{"compound": "TiSi2C3", "space_group": "P3m1", "method": "MS1", "ΔH_f [eV/atom]": -0.13}